We ran AM05+U on trigonal ordered Mg0.5Zn0.5O (P3m1) (P3m1 site ordering, fraction of unlike pairs = 50%) (remark: doubtful: it includes the strain energy of another functional's geometry) and found that its relative energy taking the P3m1 atomic ordering with 17% unlike-species pairs as zero is -4.957 meV/atom.
When YSc3Al2N6 (P3m1) (P3m1 order with 25% unlike pairs) is calculated with PBE, the relative energy taking the P3m1 atomic ordering with 17% unlike-species pairs as zero is 1.416 meV/atom.